DFT-HSE06 run on CoMgF6 (space group R-3, #148) finished: mean atomic volume = 13.2 Å3/atom
r2SCAN+rVV10 run on Bi2CaSe4 (space group R-3m, #166) finished: mean atomic volume = 28.3 Å3/atom
DFT-r2SCAN run on ZrGd2O5 (space group C2/c, #15) finished: mean atomic volume = 14.1 Å3/atom
DFT-r2SCAN run on Cu3NaTe2 (space group R-3m, #166) finished: mean atomic volume = 20.6 Å3/atom
r2SCAN+rVV10 run on gold(III) selenide (space group Fdd2, #43) finished: mean atomic volume = 28.2 Å3/atom
DFT-r2SCAN run on Zn2Pd5P (space group Pmc21, #26), no spin finished: mean atomic volume = 14.3 Å3/atom
DFT-r2SCAN run on ZnMgSi2P4 (space group I-4, #82) finished: mean atomic volume = 19.9 Å3/atom
DFT-HSE06 run on Ca5Bi6O8Cl12 (space group Immm) finished: mean atomic volume = 21.8 Å3/atom